DFT results

crystal  case  functional  remark  result
amorphous In-Ga-Zn oxide (In:Ga:Zn = 2:3:1)  O atom (neighbours In at 2.08 Å (which has 6 O), In at 2.13 Å (5 O), In at 2.14 Å (6 O)), defect-free, quenched sample 1, 1 eV broadening, energy scale calibrated to ZnO's measured peak  LAK with a full core hole on r²SCAN geometries  not checked against measurements; a learned potential made the glass  peak cross-section of the O K-edge absorption (1st of 2 peaks) 0.90 Mb; peak cross-section of the O K-edge absorption (2nd of 2 peaks) 0.63 Mb
amorphous In-Ga-O with In:Ga = 3:1  O atom (neighbours Ga at 1.93 Å (which has 4 O), In at 2.13 Å (5 O), In at 2.27 Å (6 O), In at 2.29 Å (6 O)), defect-free quenched configuration #5, spectral broadening 1 eV, measured ZnO peak used as the energy calibration standard  r²SCAN with a full core hole  not checked against measurements; a learned potential made the glass  peak cross-section of the O K-edge absorption (1st of 2 peaks) 1.13 Mb; peak cross-section of the O K-edge absorption (2nd of 2 peaks) 0.97 Mb
a-In–Ga–Zn–O with cation ratio In:Ga:Zn = 1:3:6  O atom (neighbours Zn at 1.95 Å (which has 4 O), Zn at 1.96 Å (4 O), Zn at 2.01 Å (4 O), Zn at 2.11 Å (4 O); 2.0 Å from the defect) at an O vacancy (charge +2; the missing O was bonded to 1 Ga and 3 Zn; nearest metals Zn at 2.0 Å, Zn at 2.1 Å, Zn at 2.1 Å, Ga at 2.5 Å and Zn at 3.2 Å), smeared by 1 eV, energy axis anchored to the peak position measured for ZnO  r²SCAN with a full core hole  not checked against measurements; a learned potential made the glass  peak cross-section of the O K-edge absorption (1st of 4 peaks) 1.21 Mb; peak cross-section of the O K-edge absorption (2nd of 4 peaks) 0.80 Mb; peak cross-section of the O K-edge absorption (3rd of 4 peaks) 0.57 Mb; peak cross-section of the O K-edge absorption (4th of 4 peaks) 0.46 Mb
amorphous Ga-Zn-O with Ga:Zn = 5:1  O atom (neighbours Ga at 1.83 Å (which has 4 O), Ga at 1.95 Å (5 O), Zn at 2.07 Å (4 O)), defect-free quenched configuration #3, spectral broadening 1 eV, measured ZnO peak used as the energy calibration standard  r²SCAN with a full core hole  not checked against measurements; a learned potential made the glass  peak cross-section of the O K-edge absorption (1st of 3 peaks) 1.27 Mb; peak cross-section of the O K-edge absorption (2nd of 3 peaks) 0.83 Mb; peak cross-section of the O K-edge absorption (3rd of 3 peaks) 0.62 Mb
amorphous In-Ga-O with In:Ga = 2:1  O atom (neighbours In at 2.08 Å (which has 5 O), In at 2.18 Å (6 O), In at 2.18 Å (6 O), In at 2.25 Å (6 O)), defect-free quenched configuration #4, spectral broadening 1 eV, measured ZnO peak used as the energy calibration standard  LAK with a full core hole on r²SCAN geometries  not checked against measurements; a learned potential made the glass  peak cross-section of the O K-edge absorption (1st of 2 peaks) 1.10 Mb; peak cross-section of the O K-edge absorption (2nd of 2 peaks) 0.94 Mb
amorphous In-Zn-O with In:Zn = 5:1  O atom (neighbours In at 2.07 Å (which has 5 O), In at 2.10 Å (5 O), In at 2.12 Å (6 O), Zn at 2.19 Å (4 O)), defect-free quenched configuration #4, spectral broadening 1 eV, measured ZnO peak used as the energy calibration standard  LAK with a full core hole on r²SCAN geometries  not checked against measurements; a learned potential made the glass  peak cross-section of the O K-edge absorption (1st of 2 peaks) 1.09 Mb; peak cross-section of the O K-edge absorption (2nd of 2 peaks) 0.55 Mb
amorphous In-Ga-Zn oxide (In:Ga:Zn = 1:1:4)  O atom (neighbours Ga at 1.84 Å (which has 4 O), Ga at 1.88 Å (5 O), Zn at 2.02 Å (5 O), Zn at 2.25 Å (5 O)), defect-free, quenched sample 6, 1 eV broadening, energy scale calibrated to ZnO's measured peak  LAK with a full core hole on r²SCAN geometries  not checked against measurements; a learned potential made the glass  peak cross-section of the O K-edge absorption (1st of 2 peaks) 0.95 Mb; peak cross-section of the O K-edge absorption (2nd of 2 peaks) 0.77 Mb
amorphous Ga-Zn-O with Ga:Zn = 2:1  O atom (neighbours Ga at 1.83 Å (which has 4 O), Zn at 1.93 Å (4 O), Ga at 2.10 Å (5 O)), defect-free quenched configuration #6, spectral broadening 1 eV, measured ZnO peak used as the energy calibration standard  r²SCAN with a full core hole  not checked against measurements; a learned potential made the glass  peak cross-section of the O K-edge absorption (1st of 3 peaks) 1.00 Mb; peak cross-section of the O K-edge absorption (2nd of 3 peaks) 0.94 Mb; peak cross-section of the O K-edge absorption (3rd of 3 peaks) 0.46 Mb
amorphous Ga-Zn-O with Ga:Zn = 1:1  O atom (of a hydroxyl; neighbours Ga at 1.86 Å (which has 4 O), Zn at 1.97 Å (4 O); H at 0.986 Å; 0.99 Å from the defect) at interstitial H (charge +1; as a hydroxyl; nearest metals Ga at 2.4 Å, Zn at 2.4 Å, Ga at 2.7 Å, Ga at 2.7 Å and Zn at 2.9 Å), smeared by 1 eV, energy axis anchored to the peak position measured for ZnO  r²SCAN with a full core hole  not checked against measurements; a learned potential made the glass; includes a lasting rearrangement of the glass  peak cross-section of the O K-edge absorption (the only peak) 1.45 Mb
amorphous In-Zn-O with In:Zn = 2:1  O atom (neighbours Zn at 1.93 Å (which has 4 O), Zn at 2.02 Å (4 O), Zn at 2.06 Å (4 O), In at 2.14 Å (5 O)), defect-free quenched configuration #8, spectral broadening 1 eV, measured ZnO peak used as the energy calibration standard  r²SCAN with half a core hole  not checked against measurements; a learned potential made the glass  peak cross-section of the O K-edge absorption (1st of 3 peaks) 1.17 Mb; peak cross-section of the O K-edge absorption (2nd of 3 peaks) 1.21 Mb; peak cross-section of the O K-edge absorption (3rd of 3 peaks) 0.47 Mb
amorphous Ga-Zn-O with Ga:Zn = 1:2  O atom (neighbours Ga at 1.84 Å (which has 4 O), Zn at 1.91 Å (4 O), Ga at 1.94 Å (5 O)), defect-free quenched configuration #4, spectral broadening 1 eV, measured ZnO peak used as the energy calibration standard  LAK with a full core hole on r²SCAN geometries  not checked against measurements; a learned potential made the glass  peak cross-section of the O K-edge absorption (the only peak) 1.00 Mb
amorphous In-Ga-O with In:Ga = 1:2  O atom (neighbours Ga at 1.85 Å (which has 4 O), Ga at 1.98 Å (5 O), In at 2.13 Å (5 O); 3.13 Å from the defect) at an O vacancy (charge 0; the missing O was bonded to 4 In; nearest metals In at 1.9 Å, In at 2.1 Å, In at 2.2 Å, Ga at 3.3 Å and In at 3.6 Å), smeared by 1 eV, energy axis anchored to the peak position measured for ZnO  LAK with a full core hole on r²SCAN geometries  not checked against measurements; a learned potential made the glass  peak cross-section of the O K-edge absorption (1st of 4 peaks) 0.97 Mb; peak cross-section of the O K-edge absorption (2nd of 4 peaks) 1.00 Mb; peak cross-section of the O K-edge absorption (3rd of 4 peaks) 0.49 Mb; peak cross-section of the O K-edge absorption (4th of 4 peaks) 0.41 Mb
amorphous In-Ga-Zn oxide (In:Ga:Zn = 4:1:1)  O atom (neighbours In at 2.12 Å (which has 6 O), In at 2.16 Å (6 O), In at 2.17 Å (6 O), In at 2.26 Å (5 O)), defect-free, quenched sample 5, 1 eV broadening, energy scale calibrated to ZnO's measured peak  r²SCAN with half a core hole  not checked against measurements; a learned potential made the glass  peak cross-section of the O K-edge absorption (1st of 2 peaks) 0.82 Mb; peak cross-section of the O K-edge absorption (2nd of 2 peaks) 1.35 Mb
a-In–Ga–Zn–O with cation ratio In:Ga:Zn = 2:1:1  O atom (neighbours Zn at 1.96 Å (which has 4 O), In at 2.12 Å (6 O), In at 2.22 Å (6 O), In at 2.32 Å (5 O); 2.15 Å from the defect) at an O vacancy (charge 0; the missing O was bonded to 3 In and 1 Zn; nearest metals In at 1.8 Å, Zn at 2.1 Å, In at 2.3 Å, In at 2.3 Å and Ga at 3.3 Å), smeared by 1 eV, energy axis anchored to the peak position measured for ZnO  LAK with a full core hole on r²SCAN geometries  not checked against measurements; a learned potential made the glass  peak cross-section of the O K-edge absorption (1st of 3 peaks) 0.89 Mb; peak cross-section of the O K-edge absorption (2nd of 3 peaks) 0.64 Mb; peak cross-section of the O K-edge absorption (3rd of 3 peaks) 0.42 Mb
InGaZnO₄ in a low-density amorphous state at 4.75 g/cm³  O atom (neighbours Ga at 1.85 Å (which has 5 O), Ga at 1.85 Å (4 O), Zn at 2.08 Å (4 O)), defect-free quenched configuration #6, spectral broadening 1 eV, measured ZnO peak used as the energy calibration standard  r²SCAN with half a core hole  not checked against measurements; a learned potential made the glass  peak cross-section of the O K-edge absorption (1st of 3 peaks) 1.38 Mb; peak cross-section of the O K-edge absorption (2nd of 3 peaks) 0.94 Mb; peak cross-section of the O K-edge absorption (3rd of 3 peaks) 0.59 Mb
amorphous In-Ga-Zn oxide (In:Ga:Zn = 5:1:6)  O atom (neighbours Ga at 1.89 Å (which has 4 O), Zn at 1.96 Å (4 O), In at 2.24 Å (5 O), Zn at 2.27 Å (5 O)), defect-free, quenched sample 6, 1 eV broadening, energy scale calibrated to ZnO's measured peak  r²SCAN with half a core hole  not checked against measurements; a learned potential made the glass  peak cross-section of the O K-edge absorption (1st of 3 peaks) 1.13 Mb; peak cross-section of the O K-edge absorption (2nd of 3 peaks) 0.94 Mb; peak cross-section of the O K-edge absorption (3rd of 3 peaks) 0.41 Mb
amorphous In-Ga-Zn oxide (In:Ga:Zn = 1:4:1)  O atom (neighbours Ga at 1.85 Å (which has 4 O), Ga at 2.01 Å (5 O), In at 2.04 Å (6 O)), defect-free, quenched sample 7, 1 eV broadening, energy scale calibrated to ZnO's measured peak  r²SCAN with a full core hole  not checked against measurements; a learned potential made the glass  peak cross-section of the O K-edge absorption (1st of 2 peaks) 0.96 Mb; peak cross-section of the O K-edge absorption (2nd of 2 peaks) 0.92 Mb
amorphous Ga-Zn-O with Ga:Zn = 1:5  O atom (neighbours Ga at 1.84 Å (which has 4 O), Zn at 1.98 Å (4 O), Zn at 2.00 Å (4 O)), defect-free quenched configuration #7, spectral broadening 1 eV, measured ZnO peak used as the energy calibration standard  r²SCAN with half a core hole  not checked against measurements; a learned potential made the glass  peak cross-section of the O K-edge absorption (1st of 2 peaks) 1.32 Mb; peak cross-section of the O K-edge absorption (2nd of 2 peaks) 0.51 Mb
amorphous In-Ga-O with In:Ga = 1:5  O atom (neighbours Ga at 1.81 Å (which has 4 O), Ga at 1.84 Å (4 O), In at 2.25 Å (6 O)), defect-free quenched configuration #8, spectral broadening 1 eV, measured ZnO peak used as the energy calibration standard  r²SCAN with half a core hole  not checked against measurements; a learned potential made the glass  peak cross-section of the O K-edge absorption (the only peak) 1.35 Mb
amorphous In-Zn oxide (In:Zn = 1:2)  O atom (neighbours Zn at 1.85 Å (which has 3 O), Zn at 1.97 Å (4 O), In at 2.11 Å (5 O), In at 2.46 Å (6 O)), defect-free, quenched sample 7, rearranged to a lower form, 1 eV broadening, energy scale calibrated to ZnO's measured peak  LAK with a full core hole on r²SCAN geometries  not checked against measurements; a learned potential made the glass  peak cross-section of the O K-edge absorption (1st of 3 peaks) 0.75 Mb; peak cross-section of the O K-edge absorption (2nd of 3 peaks) 0.87 Mb; peak cross-section of the O K-edge absorption (3rd of 3 peaks) 0.38 Mb
amorphous In-Zn-O with In:Zn = 1:1  O atom (neighbours Zn at 1.95 Å (which has 4 O), In at 2.07 Å (5 O), In at 2.13 Å (5 O); 3.56 Å from the defect) at an O vacancy (charge 0; the missing O was bonded to 1 In and 3 Zn; nearest metals In at 1.5 Å, Zn at 1.9 Å, Zn at 2.2 Å, Zn at 2.9 Å and Zn at 3.3 Å), smeared by 1 eV, energy axis anchored to the peak position measured for ZnO  r²SCAN with a full core hole  not checked against measurements; a learned potential made the glass  peak cross-section of the O K-edge absorption (1st of 3 peaks) 0.85 Mb; peak cross-section of the O K-edge absorption (2nd of 3 peaks) 0.68 Mb; peak cross-section of the O K-edge absorption (3rd of 3 peaks) 0.47 Mb
amorphous In-Ga-Zn oxide (In:Ga:Zn = 3:1:1)  O atom (neighbours Ga at 1.87 Å (which has 4 O), In at 2.18 Å (5 O), In at 2.26 Å (3 O), In at 2.34 Å (6 O); 2.45 Å from the defect) at an O vacancy (charge 0; the missing O was bonded to 2 In and 1 Ga; nearest metals In at 1.4 Å, Ga at 1.8 Å, In at 2.9 Å, In at 3.3 Å and Zn at 3.5 Å), 1 eV broadening, energy scale calibrated to ZnO's measured peak  r²SCAN with half a core hole  not checked against measurements; a learned potential made the glass; includes a lasting rearrangement of the glass  peak cross-section of the O K-edge absorption (1st of 5 peaks) 1.02 Mb; peak cross-section of the O K-edge absorption (2nd of 5 peaks) 0.73 Mb; peak cross-section of the O K-edge absorption (3rd of 5 peaks) 0.93 Mb; peak cross-section of the O K-edge absorption (4th of 5 peaks) 0.57 Mb; peak cross-section of the O K-edge absorption (5th of 5 peaks) 0.53 Mb
amorphous In-Zn-O with In:Zn = 1:5  O atom (neighbours Zn at 1.88 Å (which has 3 O), Zn at 2.03 Å (4 O), Zn at 2.03 Å (5 O), In at 2.15 Å (6 O)), defect-free quenched configuration #6, spectral broadening 1 eV, measured ZnO peak used as the energy calibration standard  LAK with a full core hole on r²SCAN geometries  not checked against measurements; a learned potential made the glass  peak cross-section of the O K-edge absorption (1st of 3 peaks) 0.80 Mb; peak cross-section of the O K-edge absorption (2nd of 3 peaks) 0.78 Mb; peak cross-section of the O K-edge absorption (3rd of 3 peaks) 0.53 Mb
a-In–Ga–Zn–O with cation ratio In:Ga:Zn = 2:2:1  O atom (neighbours Ga at 1.85 Å (which has 4 O), Ga at 1.91 Å (5 O), In at 2.27 Å (6 O)), defect-free quenched configuration #5, spectral broadening 1 eV, measured ZnO peak used as the energy calibration standard  LAK with a full core hole on r²SCAN geometries  not checked against measurements; a learned potential made the glass  peak cross-section of the O K-edge absorption (1st of 4 peaks) 1.37 Mb; peak cross-section of the O K-edge absorption (2nd of 4 peaks) 0.86 Mb; peak cross-section of the O K-edge absorption (3rd of 4 peaks) 0.53 Mb; peak cross-section of the O K-edge absorption (4th of 4 peaks) 0.36 Mb